Computed values

Formula  Space group  System  Theory  Remark  Result
AlCuCoRu  F-43m  Ag-for-Ru substitution, 1 in 8  r2SCAN meta-GGA  doubtful: it includes the strain energy of another functional's geometry  substitution energy 0.4 eV
PuCs2O2Cl4  C2/m  (001) slab, 17.7 Å film  HSEsol  -  net moment 0.2 μB per atom
MnFe2Ni3  Amm2  (010) surface, 3.4 Å film  r2SCAN meta-GGA  -  density of states within about 0.2 eV of the Fermi level 0.604 states/eV per atom; spin polarisation near the Fermi level -51.63 %; largest spin moment on one atom 4.063 μB
Hf2Cr2C3  C2/m  -  DFT (PBEsol)  -  shortest distance between two atoms 1.930 Å
Mg3Sc4Cu  P4/mmm  Cd substituting for Mg (13-fold site), 1 in 12  TM  doubtful: it includes the strain energy of another functional's geometry  substitution energy -0.5 eV
SnCdS2  P4/mmm  In-for-Sn substitution, 1 in 8  SevenNet-l3i5 (machine-learned potential)  doubtful: it includes the strain energy of another functional's geometry  substitution energy -0.1 eV
Al2NP  Cm  -  r2SCAN meta-GGA  -  volume 15 Å³ per atom
CaZn2Sb2  Amm2  (110) surface, 12.2 Å film  DFT-LDA  doubtful: it includes the strain energy of another functional's geometry  surface energy 0.8 J/m²
IrCa3Ba  R-3m  K-for-Ba substitution, 1 in 7  r²SCAN+SOC  -  density of states within about 0.4 eV of the Fermi level 0.700 states/eV per atom
Si5C3  I-42m  Sb-for-Si substitution (4-fold site), 2.5% Sb  r2SCAN meta-GGA  -  lattice constant a 4.666 Å; lattice constant c 9.214 Å; mean distance from the doped site to its 4 nearest neighbours 2.395 Å; change in volume per atom 0.832 %
NaAuC2  P4/mmm  (110) surface, 10.5 Å film  PBEsol+D3  -  ionization potential 5.6 eV
BiCa2SbO6  R-3  W-for-Sb substitution, 1 in 4  PBEsol+SOC  doubtful: the moment doesn't fit the electron count, so bands are partly filled on this k-mesh  net spin moment of the cell 0.647 μB; largest spin moment on one atom 0.334 μB; largest orbital moment on one atom, in size 0.130 μB
ordered AgCl0.5Br0.5  Fmm2  (100) slab, 11.2 Å film  DFT (PBEsol)  -  ionization potential 6.1 eV
Hf2SnS4Se2  P3m1  neutral Sn-on-Hf antisite (next to 3 S and 3 Se), 36-atom cell, from the pure elements  r²SCAN+D3(BJ)+SOC  doubtful: it includes the strain energy of another functional's geometry  defect formation energy 4.1 eV
Mo8W3Ta  Immm  -  DFT (PBEsol)  -  bulk modulus 285 GPa
RhAcH6  R-3m  Ti-for-Rh substitution, 1 in 4  r2SCAN meta-GGA  -  lattice constant c 12.94 Å; mean distance from the doped site to its 6 nearest neighbours 1.833 Å; change in volume per atom 0.141 %
Sr2Au3CuGa4  C222  Sn substituting for Ga (site 1 of 3), 1 in 12  HSE06 hybrid DFT  -  density of states within about 0.4 eV of the Fermi level 0.356 states/eV per atom
Zr3TaSi2  Fmm2  (110) surface, 4.5 Å film  rMS-RPBEl  doubtful: it includes the strain energy of another functional's geometry  surface energy 2.0 J/m²
Al3Ag4  R3m  (11-20) slab, 7.3 Å film  r2SCAN meta-GGA  -  mean distance to the nearest neighbour 2.710 Å; distance between the film's outermost nuclei 5.869 Å; shortest distance between two atoms 2.649 Å
HfW2Sn  P21/m  -  rVV10  -  density of states within about 0.4 eV of the Fermi level 0.538 states/eV per atom
ordered Cs0.5Rb0.5BiS2  C2  -  mBEEF  -  mean electron mass 0.62 electron masses
GaY2Te  Cmcm  (001) slab, 8.2 Å film  HSE06 hybrid DFT  -  theoretical band gap 0.0 eV
Ni2VSi3  P-4m2  neutral Si-on-vanadium antisite defect, 24-atom cell, from the pure elements  HSE06 hybrid DFT  doubtful: it includes the strain energy of another functional's geometry  defect formation energy -0.8 eV
InGeO3  P-31m  Sn substituting for Ge, 1 in 6  r2SCAN meta-GGA  -  lattice constant a 5.359 Å; lattice constant c 6.063 Å; mean distance from the doped site to its 3 nearest neighbours 1.977 Å; change in volume per atom 2.928 %